{"formula": "amorphous Al2O3 with 7.2 F per nm²", "case": "C atom (bonded to 3 H and C) of intact adsorbed Pt(MeCp)Me3, coverage 0.90 per nm²", "xc": "HSE06 ΔSCF on r²SCAN+rVV10 geometries", "remark": "not checked against measurements; one small patch, and a learned potential made the glass; the surface is metastable, as it has a lower form", "core-level C 1s binding-energy shift (relative to C bonded to 3 H and C in gaseous Pt(MeCp)Me3) [eV]": 0.19}
{"formula": "clean (-111)-oriented monoclinic HfO2 surface", "case": "C atom (in C3H9Si; bonded to 3 H and Si; one of 3 alike) of reacted SiMe3F (split into C3H9Si (on O) and F (on Hf)), areal coverage of 0.76 per square nanometer", "xc": "HSE06 ΔSCF on r²SCAN+rVV10 geometries", "remark": "its lab check passed, but had no case like this; other products may be lower", "core-level C 1s binding energy (from the vacuum level of the adsorbate-free surface, calibrated to one measured line) [eV]": 289.32}
{"formula": "hydroxylated α-cristobalite SiO2(101) (4.9 OH/nm², single silanols)", "case": "etch step (*O)SiF(CH3)2 + HF(g) + NH3(g) → *OH + NH3(g) + SiF2(CH3)2(g) (HF breaking the last Si-O back bond, with NH3 as the proton's relay), 1.63 nm² slab model", "xc": "transition-state theory on HSE06-D3(BJ)//r²SCAN+rVV10", "remark": "r2SCAN+rVV10 missed its lab check on barriers; a barrierless path may exist; a higher saddle may lie on the way; a proton is already shared or passed in the adsorbed state; the products lie above the transition state", "log10 of the rate constant of crossing the barrier in s⁻¹ (from the adsorbed state, 25 °C)": -3.5, "log10 of the rate constant of crossing the barrier in s⁻¹ (from the adsorbed state, 250 °C)": 3.6, "log10 of the rate constant of crossing the barrier in s⁻¹ (from the adsorbed state, 600 °C)": 7.4}
{"formula": "bare Si(111), with adatoms and rest atoms (2×2)", "case": "Cl atom (bonded to Hf, and to Si of the surface) of intact adsorbed HfCl4, coverage 0.65 per nm²", "xc": "r²SCAN on r²SCAN+rVV10 geometries", "remark": "the real surface's full reconstruction is left out; partly dissociated, with a bond stretched by over 18%; at best metastable, as a reacted form is lower", "Bader charge of Cl (ground state) [e]": -0.72, "Bader charge of Cl (with the core hole, counting its charge) [e]": -0.05, "adsorbate's gain of Bader electrons with the core hole (which overstates the charge transfer)": 0.31}